Simulation summary

DFT (r2SCAN) run on NdCdGa (space group P6̄2m) finished: absorption of a small sphere in water (400 to 700 nm) = 12 μm²/μm³, absorption of a small sphere in water (700 to 1350 nm) = 3.9 μm²/μm³
DFT (r2SCAN) run on HfAuZn₂ (space group Cmcm) finished: absorption of a small sphere in water (400 to 700 nm) = 15 μm²/μm³, absorption of a small sphere in water (700 to 1350 nm) = 4.7 μm²/μm³
DFT (r2SCAN) run on YSc₂Fe (space group P4/mmm) finished: absorption of a small sphere in water (400 to 700 nm) = 20 μm²/μm³, absorption of a small sphere in water (700 to 1350 nm) = 6.0 μm²/μm³
DFT (r2SCAN) run on Hf₃Ni₂Ge₃ (space group Cmcm) finished: absorption of a small sphere in water (400 to 700 nm) = 14 μm²/μm³, absorption of a small sphere in water (700 to 1350 nm) = 5.7 μm²/μm³
DFT (r2SCAN) run on MgCoGa (space group Pmmm) finished: absorption of a small sphere in water (400 to 700 nm) = 17 μm²/μm³, absorption of a small sphere in water (700 to 1350 nm) = 3.3 μm²/μm³
DFT (r2SCAN) run on YSc₂MgPt₄ (space group R3̄m) finished: absorption of a small sphere in water (400 to 700 nm) = 29 μm²/μm³, absorption of a small sphere in water (700 to 1350 nm) = 4.3 μm²/μm³
DFT (r2SCAN) run on La₂ZrPt₃Ge₄ (space group P4̄m2) finished: absorption of a small sphere in water (400 to 700 nm) = 16 μm²/μm³, absorption of a small sphere in water (700 to 1350 nm) = 5.5 μm²/μm³
DFT (r2SCAN) run on TiGeAs (space group P4/nmm) finished: absorption of a small sphere in water (400 to 700 nm) = 7.1 μm²/μm³, absorption of a small sphere in water (700 to 1350 nm) = 5.5 μm²/μm³
DFT (r2SCAN) run on SrRuGa (space group P4/nmm) finished: absorption of a small sphere in water (400 to 700 nm) = 16 μm²/μm³, absorption of a small sphere in water (700 to 1350 nm) = 5.2 μm²/μm³
DFT (r2SCAN) run on antiperovskite Mn3PdN (space group Pm-3m) finished: absorption of a small sphere in water (400 to 700 nm) = 15 μm²/μm³, absorption of a small sphere in water (700 to 1350 nm) = 6.6 μm²/μm³
DFT (r2SCAN) run on MoNi₂Ir (space group I4̄m2) finished: absorption of a small sphere in water (400 to 700 nm) = 6.1 μm²/μm³, absorption of a small sphere in water (700 to 1350 nm) = 2.9 μm²/μm³
DFT (r2SCAN) run on Y₅RuAg₄ (space group P4/mmm) finished: absorption of a small sphere in water (400 to 700 nm) = 28 μm²/μm³, absorption of a small sphere in water (700 to 1350 nm) = 8.1 μm²/μm³
r²SCAN+rVV10 run on Sn₆As₂TeSe₃ (space group C2/m) finished: absorption of a small sphere in water (400 to 700 nm) = 8.3 μm²/μm³, absorption of a small sphere in water (700 to 1350 nm) = 2.4 μm²/μm³
DFT (r2SCAN) run on LaNiAlN (space group P4/nmm) finished: absorption of a small sphere in water (400 to 700 nm) = 19 μm²/μm³, absorption of a small sphere in water (700 to 1350 nm) = 14 μm²/μm³
DFT (r2SCAN) run on CaRh4As12 (space group Im-3) finished: absorption of a small sphere in water (400 to 700 nm) = 5.9 μm²/μm³, absorption of a small sphere in water (700 to 1350 nm) = 3.3 μm²/μm³
DFT (r2SCAN) run on BaZnAl₂ (space group R3m) finished: absorption of a small sphere in water (400 to 700 nm) = 13 μm²/μm³, absorption of a small sphere in water (700 to 1350 nm) = 7.2 μm²/μm³